gas-phase negative ion formation via e⁻ + WCl4(NH2) → WCl3(NH2) + Cl⁻; CCSD(T)//ωB97X-D3(BJ) (remark: not checked against measurements); thermochemical threshold E_th(0 K): -0.18 eV
wurtzite AlN (P63mc), Zn on Al's site, charge 0, spin 1/2, about C3v symmetry, nucleus: Al with 4 N at 1.85 to 1.91 Å, 3.76 Å from the atom with the most spin, mean of 6 alike; DD-PBE0 on HSE06 geometries; quadrupole coupling constant C_Q(²⁷Al): -3.20 MHz; local spin population from Voronoi analysis: -0.001 electrons
a-Ga-Zn-O (cation ratio Ga:Zn = 2:1), O atom (bonded to 3 Ga; 3.76 Å from the defect) at interstitial H (charge +1; as a hydroxyl; nearest metals Ga at 2.4 Å, Zn at 2.5 Å, Zn at 2.6 Å, Ga at 2.7 Å and Ga at 3.0 Å); LAK on r²SCAN geometries (remark: such values missed their lab check; a learned potential made the glass; includes a lasting rearrangement of the glass); ¹⁷O NMR quadrupolar coupling parameter C_Q: 4.42 MHz
3C-SiC (F-43m, cubic), Au substitutional on Si (Au_{Si}), 3C polytype, charge -1, spin 1, about C3v symmetry, nucleus: C with 4 Si at 1.87 to 1.89 Å, 4.82 Å from the atom with the most spin, mean of 3 alike; DD-PBE0 on HSE06 geometries (remark: the ground state is unsure); A_iso(¹³C): 2.85 MHz; axial component b of the carbon-13 hyperfine tensor (A∥ = a + 2b): 1.08 MHz; local spin population from Voronoi analysis: 0.018 electrons